Simulation summary

Formula	Case	Theory	Remark	Result
anatase TiO2 with 1 La for Ti and 1 V for Ti in 16 formula units	lowest arrangement found, stress-free, space group P1	DFT-PBEsol	not checked against measurements	lowest zone-center optical phonon (48-atom cell, no LO-TO splitting) 55 cm-1; highest zone-center optical phonon (48-atom cell, no LO-TO splitting) 986 cm-1
SrZrO3 in the perovskite structure with 1 Nb and 1 N substituting for Zr and O, respectively, per 8 f.u.	lowest-energy config. found, stress σ = 0, s.g. P1	DFT-PBEsol	not checked against measurements	lowest zone-center optical phonon (40-atom cell, no LO-TO splitting) 69 cm-1; highest zone-center optical phonon (40-atom cell, no LO-TO splitting) 875 cm-1